Simulation summary

Crystal	Symmetry	Case	Method	Remark	Emission width at 0 K (hole capture at charge +1) [eV]
monoclinic HfO₂	P2₁/c, monoclinic	Au interstitial (Auᵢ), N↑ − N↓ equivalent to 1 μB at q = +2 and 0 μB at q = +1	HISS	one charge is never the lowest (negative U); one vibration describes it poorly; the host also self-traps holes; such values missed their lab check	0.38